Computed values

According to HSE06 on r2SCAN geometries, an O atom (bonded to 2 In and 2 Zn; 3.69 Å from the defect) at an O vacancy holding one H (charge +1; as H on metal; the missing O was bonded to 2 In and 1 Ga; nearest metals Ga at 1.9 Å, In at 2.4 Å, In at 2.9 Å, Zn at 3.3 Å and Zn at 4.0 Å) in amorphous InGaZnO4 of low density (4.75 g/cm³) (remark: such values missed their lab check; a learned potential made the glass) has a quadrupole coupling C_Q of ¹⁷O of -2.77 MHz.

According to DFT (r2SCAN), an O atom (bonded to 3 Ga; 2.90 Å from the defect) at an O vacancy holding one H (charge -1; as H on metal; the missing O was bonded to 2 Ga and 2 Zn; nearest metals Ga at 1.4 Å, Ga at 1.7 Å, Ga at 2.1 Å, Ga at 3.0 Å and Ga at 3.6 Å) in amorphous GaZnO_x (Ga/Zn = 5/1) (remark: such values missed their lab check; a learned potential made the glass; metals trap two of the electrons, and in HSE06 such forms are almost never as stable as charge +1) has a quadrupole coupling C_Q of ¹⁷O of 6.54 MHz and a field-gradient asymmetry η of 0.05.

At the DFT (r2SCAN) level, an O atom (bonded to 2 In and 1 Zn at 1.94 to 2.20 Å) in In-Ga-Zn oxide (amorphous, 3:1:2 metal atomic ratio) (no defects, quench #3) (remark: such values missed their lab check; a learned potential made the glass) shows a quadrupole coupling C_Q of ¹⁷O of 3.38 MHz and a field-gradient asymmetry η of 0.04.

At the DFT (r2SCAN) level, an O atom (bonded to 2 In and 2 Zn at 1.96 to 2.22 Å) in In-Ga-Zn oxide (amorphous, 2:1:1 metal atomic ratio) (no defects, quench #1) (remark: such values missed their lab check; a learned potential made the glass) shows a quadrupole coupling C_Q of ¹⁷O of -3.09 MHz and a field-gradient asymmetry η of 0.34.

According to HSE06 on r2SCAN geometries, an O atom (bonded to 3 In; 2.71 Å from the defect) at an O vacancy holding two H (charge 0; as two H on metals; the missing O was bonded to 1 In and 2 Ga; nearest metals Ga at 1.9 Å, Ga at 2.0 Å, In at 2.3 Å, In at 3.2 Å and Ga at 3.2 Å) in amorphous InGaO_x (In/Ga = 3/1) (remark: such values missed their lab check; a learned potential made the glass) has a quadrupole coupling C_Q of ¹⁷O of 6.07 MHz.

At the LAK on r2SCAN geometries level, an O atom (bonded to 1 In, 2 Ga and 1 Zn; 3.96 Å from the defect) at interstitial H (charge -1; as a hydroxyl; nearest metals Ga at 2.4 Å, Zn at 2.5 Å, Zn at 2.5 Å, In at 2.6 Å and Ga at 2.8 Å) in In-Ga-Zn oxide (amorphous, 1:2:1 metal atomic ratio) (remark: such values missed their lab check; a learned potential made the glass; metals trap two of the electrons, and in HSE06 such forms are almost never as stable as charge +1) shows a quadrupole coupling C_Q of ¹⁷O of -2.13 MHz.

At the r2SCAN with semicore states level, an O atom (bonded to 3 Ga at 1.83 to 1.98 Å) in amorphous In-Ga oxide (In:Ga = 1:5) (defect-free, quenched sample 1) (remark: such values missed their lab check; a learned potential made the glass) shows a quadrupole coupling C_Q of ¹⁷O of 6.44 MHz.